With TASK, we obtain for a slab cut parallel to the (100) plane of Sr2In2O5 (about 14 Å thick, orientation given in the ordered crystal's axes, with lead in place of the outermost strontium) a calculated direct band gap of 3.524 eV.
Calculations on CsClF6 (R-3) with LDA yield a calculated direct band gap of 3.174 eV.
Calculations on the (100) surface of BaCaCdSb2 (Cmc21) (9.4 Å film) with GGA-PBEsol yield a calculated direct band gap of 0.813 eV.
With HSE, we obtain for the CuSbSe(100) surface (#31) (3.8 Å thick film) a calculated direct band gap of 1.102 eV.
Calculations on the Mg2Cd3S2Se3(010) surface (#8) (8.4 Å thick film) with HSE yield a calculated direct band gap of 2.970 eV.
Calculations on the Li2RaSnSe4(100) surface (#121) (10.7 Å thick film) with HSE yield a calculated direct band gap of 2.903 eV.
Calculations on the GaB3N3P(11-20) surface (#156) (7.2 Å thick film) with rev-vdW-DF2 yield a calculated direct band gap of 0.984 eV.
Calculations on the Cd5S3SeTe(010) surface (#44) (6.4 Å thick film) with LDA yield a calculated direct band gap of 1.015 eV.
Calculations on a two-dimensional structure of Li2ThBr6 (#162) (1 layer thick) with r²SCAN+D3(BJ) yield a calculated direct band gap of 4.545 eV.
With HSE, we obtain for the Pt2AgTe3(0001) surface (#164) (10.3 Å thick film) (remark: doubtful) a calculated direct band gap of 0.575 eV.
Calculations on a two-dimensional structure of AgGaP2S6 (#5) (1 layer thick) with N12-SX yield a calculated direct band gap of 2.635 eV.
Calculations on the ordered GeSe0.5Te0.5(010) surface (#8) (4.0 Å thick film) with HSE yield a calculated direct band gap of 1.595 eV.
Calculations on the (11-20) surface of CsCaInBr6 (P312) (14.4 Å film) with r²SCAN+D4 yield a calculated direct band gap of 2.762 eV.
Calculations on the (101) surface of Lu2MoO6 (I-42m) (15.4 Å film) with HISS yield a calculated direct band gap of 5.307 eV.
Calculations on the ordered Cd0.5Zn0.5S(110) surface (#122) (6.0 Å thick film) with HSE12s yield a calculated direct band gap of 3.158 eV.
Calculations on the InAlNSb(11-20) surface (#156) (5.8 Å thick film) with HSE yield a calculated direct band gap of 0.784 eV.
With HISS, we obtain for the ordered Cd0.5Zn0.5O(100) surface (#33) (8.8 Å thick film) a calculated direct band gap of 2.616 eV.
With HSE, we obtain for the Sr4SbBr5(010) surface (#12) (4.6 Å thick film) a calculated direct band gap of 2.198 eV.
Calculations on KScSe2 (#166) with HSE yield a calculated direct band gap of 3.106 eV.
Calculations on a two-dimensional structure of SbSe (#12) (1 layer thick) with HSE06+D3(BJ) (remark: doubtful) yield a calculated direct band gap of 0.382 eV.
Calculations on the LiPoO2Br(001) surface (#11) (14.4 Å thick film) with HSEsol yield a calculated direct band gap of 2.907 eV.
With rVV10, we obtain for Ca2HgBr6 (#12) a calculated direct band gap of 1.691 eV.
With WC, we obtain for the SnHg3Se4(100) surface (#121) (15.7 Å thick film) a calculated direct band gap of 0.306 eV.
With HISS, we obtain for the (010) surface of CdHg2Zn2Se5 (Imm2) (6.3 Å film) a calculated direct band gap of 2.034 eV.